Calculated properties

r2SCAN+rVV10 run on GaAlSb2 (I-42d) finished: net magnetization = 0.00 μB/atom
optB86b-vdW run on Hf2ON (#164) finished: net magnetization = 0.00 μB/atom
HSE06 run on LaTaO4 (Cmc21) finished: calculated direct gap E_g^dir = 5.02 eV, calculated energy gap including spin-orbit interaction = 4.89 eV
r2SCAN run on molybdenum, (321)-oriented surface finished: vacuum work function = 4.24 eV [experimental value: work function = 4.14 eV ((321) face, relative to emitter average, field emission)]
r2SCAN run on HfTaN2 (hafnium tantalum nitride) (#57) finished: calculated band gap = 0.00 eV
r2SCAN+DMFT at 600 K with a fixed double counting run on intermetallic Fe4Ga (#87) finished: relative resistivity variation (assumed scattering rate 1/τ → 0.1/τ) = 5 %, paramagnetic PF (DMFT, 600 K) = 0.0 μW/(cm K²), electronic contribution to the thermal conductivity at 600 K (DMFT) = 13.4 W/mK
r2SCAN run on TKPP (#194) finished: optical dielectric constant calculated with r2SCAN = 2.21
HSE06, on the structure from r2SCAN+rVV10, of the electrons alone, at long wavelengths run on lithia (#225) finished: Δn (HSE06) = 0.000, index of refraction calculated with HSE06 = 1.640 [experimental value: refractive index = 1.644 (cubic, at 589 nm, 298 K)]